Computed values

Task: estimate the r2SCAN meta-GGA result for a neutral vacancy on the platinum sublattice (V_Pt) in Ag5 Pt3 in R3̄m (Pt-rich case, periodic cell with 32 atoms).
Answer: formation energy 1.5 eV

Q: What does TPSS give for neutral germanium on the tin site (Ge_Sn) (site 2 of 3) in ordered Sn₀.₅Ge₀.₅Se in P3m1 (supercell size: 36 atoms, reference: pure elements) (remark: doubtful: it includes the strain energy of another functional's geometry)?
A: The formation energy is 0.4 eV.

Q: What does DFT (PBEsol) give for neutral platinum on the yttrium site (Pt_Y) in Bi1 Pt2 Y2 in P4/mbm (supercell size: 30 atoms, reference: pure elements)?
A: The formation energy is 2.8 eV.

Task: estimate the r2SCAN meta-GGA result for a neutral N vacancy (next to 3 Ge and 1 In) in Zn3In2Ge3N8 in Cmm2 (32-atom cell, from the pure elements).
Answer: formation energy 2.1 eV

Task: estimate the r²SCAN+SOC result for neutral zinc on the magnesium site (Zn_Mg) in Cu1 Hf1 Mg1 Zn1 in F4̄3m (supercell size: 32 atoms, reference: pure elements).
Answer: formation energy 0.1 eV

Task: estimate the r²SCAN+D4 result for a neutral S vacancy (site 6 of 7) in Cd5Zn3S7Se in P3m1 (48-atom cell, from the pure elements) (remark: doubtful: it includes the strain energy of another functional's geometry).
Answer: formation energy 3.0 eV

Q: What does HSE06 hybrid DFT give for neutral gallium on the yttrium site (Ga_Y) in Cu4 Ga3 Pt1 Y2 in P4̄m2 (supercell size: 30 atoms, reference: pure elements) (remark: doubtful: it includes the strain energy of another functional's geometry)?
A: The formation energy is 2.8 eV.

Task: estimate the HSE06 hybrid DFT result for neutral niobium on the antimony site (Nb_Sb) in Ge1 Nb2 Sb2 Si1 in P4̄m2 (supercell size: 24 atoms, reference: pure elements) (remark: doubtful: it includes the strain energy of another functional's geometry).
Answer: formation energy 2.6 eV

Q: What does PET-MAD-S 1.6 (machine-learned potential) give for a neutral Si vacancy (site 2 of 5) in SnSi5CGe5 in Pmm2 (48-atom cell, from the pure elements)?
A: The formation energy is 2.7 eV.

Q: What does SCAN give for a neutral vacancy on the molybdenum sublattice (V_Mo) (site 2 of 2) in Mo4 W3 in I4/mmm (Mo-rich case, periodic cell with 35 atoms) (remark: doubtful: it includes the strain energy of another functional's geometry)?
A: The formation energy is 3.6 eV.

Q: What does r²SCAN+SOC give for a neutral vacancy on the platinum sublattice (V_Pt) in Pd4 Pt1 Se8 in R3̄m (supercell size: 52 atoms, reference: pure elements) (remark: doubtful: it includes the strain energy of another functional's geometry)?
A: The formation energy is 0.0 eV.

Task: estimate the BEEF-vdW result for a neutral Ga vacancy (site 2 of 2) in MnRh4NiGa2 in P4/mmm (32-atom cell, from the pure elements) (remark: doubtful: it includes the strain energy of another functional's geometry).
Answer: formation energy 3.2 eV

Q: What does DFT (PBEsol) give for neutral titanium on the molybdenum site (Ti_Mo) (next to 6 Mo and 2 Ti) in Mo8 Ti1 in I4/mmm (Ti-rich case, periodic cell with 27 atoms)?
A: The formation energy is -0.4 eV.

Task: estimate the r2SCAN meta-GGA result for a neutral vacancy on the iron sublattice (V_Fe) in Al1 Fe1 Ru1 Ta1 in F4̄3m (supercell size: 32 atoms, reference: pure elements).
Answer: formation energy 2.0 eV

Q: What does PET-OMAD-S (machine-learned potential) give for the neutral hydrogen interstitial (Hᵢ) in As4 In7 P3 in Imm2 (supercell size: 28 atoms, reference: pure elements)?
A: The formation energy is 0.8 eV.

Q: What does HSE06 hybrid DFT give for a neutral vacancy on the phosphorus sublattice (V_P) in In4 N3 P1 in P3m1 (supercell size: 32 atoms, reference: pure elements) (remark: doubtful: it includes the strain energy of another functional's geometry)?
A: The formation energy is 0.4 eV.

Task: estimate the vdW-DF-cx result for the neutral oxygen interstitial (Oᵢ) in Al3 As4 In5 Sb4 in R3m (supercell size: 48 atoms, reference: pure elements) (remark: doubtful: it includes the strain energy of another functional's geometry).
Answer: formation energy -0.8 eV

Q: What does DFT (PBEsol) give for a neutral Si-on-C antisite (site 3 of 3) in Mo4C3Si in Pmm2 (32-atom cell, from the pure elements)?
A: The formation energy is 0.4 eV.

Task: estimate the PET-OMAD-S (machine-learned potential) result for a neutral C interstitial in AuAgSb in F-43m (24-atom cell, from the pure elements).
Answer: formation energy 5.1 eV

Q: What does r2SCAN meta-GGA give for a neutral vacancy on the gold sublattice (V_Au) (next to 2 Sb and 4 Sn) in Au3 Sb2 Sn1 in I4/mmm (supercell size: 30 atoms, reference: pure elements)?
A: The formation energy is 1.1 eV.

Q: What does BEEF-vdW give for neutral germanium on the iridium site (Ge_Ir) (site 1 of 3) in Ge3 In1 Ir4 Sr2 in P4̄m2 (supercell size: 30 atoms, reference: pure elements) (remark: doubtful: it includes the strain energy of another functional's geometry)?
A: The formation energy is 1.8 eV.

Q: What does DFT (PBEsol) give for a neutral As vacancy (site 2 of 2) in Sr3Ga2As4 in C2/c (36-atom cell, from the pure elements)?
A: The formation energy is 2.2 eV.

Task: estimate the rev-vdW-DF2 result for neutral sulfur on the tellurium site (S_Te) (site 3 of 4) in Ge4 S3 Sn3 Te4 in Cm (supercell size: 42 atoms, reference: pure elements) (remark: doubtful: it includes the strain energy of another functional's geometry).
Answer: formation energy -0.5 eV

Task: estimate the SevenNet-l3i5 (machine-learned potential) result for a neutral vacancy on the cadmium sublattice (V_Cd) (site 4 of 4) in Cd4 Se5 Te1 Zn2 in Cm (supercell size: 36 atoms, reference: pure elements).
Answer: formation energy 2.3 eV